First-principles data

[r²SCAN-D4//ωB97X-D3(BJ)] the gas-phase dissociative electron attachment e⁻ + GaF3(NCMe) → GaF2(NCMe)⁻ (as loosely held pieces) + F, NCMe: acetonitrile (remark: not checked against measurements): thermochemical threshold energy at 0 K = 2.80 eV
[r²SCAN + spin-orbit coupling] Au (Fm-3m), r2SCAN structure: mean Fermi velocity = 13.7 ×10⁵ m/s